| crystal | case | theory | remark | energy relative to the polar Pca21 phase [meV per formula unit] |
|---|---|---|---|---|
| charge-compensated Y-doped tetragonal HfO2 (P42/nmc) with Y on 12.5% of cation sites and vacancies on 3.12% of O sites | stress-free, one quasi-random Hf28Y4O62 cell | DFT (LDA) | the same calculation in r2SCAN+rVV10 missed its lab check; the tetragonal cell is distorted, and is tetragonal only on average | -21.7 |